DFT results

formula & space group & case & functional & remark & electronic DOS in a window of about ±0.4 eV centered on the Fermi energy [states/eV per atom] \\
\hline
HfRh$_{3}$Ge$_{2}$ & P6$_{3}$/mmc, hexagonal & substitutional Ta impurity at the Hf site, sublattice concentration 1/6 & HSE & - & 0.210 \\
Ca$_{2}$GaAl & Cmcm, orthorhombic & neutral H interstitial, calculated in a cell of 32 atoms & r²SCAN+D4 & - & 0.521 \\
MgIn8Bi6 & R-3 & neutral In interstitial, 30-atom cell & r²SCAN+D4 & - & 0.411 \\
NiAgAl$_{3}$ & R3m, rhombohedral & neutral Ni on the Al site (next to 3 Ni), calculated in a cell of 35 atoms & r²SCAN & - & 0.505 \\
hcp gold & P6$_{3}$/mmc, hexagonal & - & GGA-PBEsol & doubtful & 0.321 \\
SrPtSb & P$\bar{6}$m2, hexagonal & - & LAK & doubtful & 0.439 \\
ScCr$_{6}$Ge$_{6}$ & P6/mmm, hexagonal & - & BEEF-vdW & - & 0.796 \\
Ru$_{5}$CoAl$_{6}$ & P4/mmm, tetragonal & neutral Ru monovacancy (site 1 of 3), calculated in a cell of 24 atoms & GGA-PBEsol & - & 0.699 \\